DFT results

a Si dangling bond (backed by two Si and one Ge) with added SH near the interface of SiO2 on Si0.5Ge0.5(001) strained to Si, 0.8 Å into the Si0.5Ge0.5 from interface 2 by HSE (remark: one site in one model; the site was built around H, so may be tight; a lower structure may be missing; its depth differs with its charge; not checked against measurements) -> binding energy (positive if bound) relative to a free SH radical (charge 0 before and after) 2.34 eV, binding energy (positive if bound) relative to a free SH radical (Fermi level at the VBM of Si0.5Ge0.5) 2.34 eV, binding energy (positive if bound) relative to a free SH radical (Fermi level at mid-gap of Si0.5Ge0.5) 2.34 eV, binding energy (positive if bound) relative to a free SH radical (Fermi level at the CBM of Si0.5Ge0.5) 2.02 eV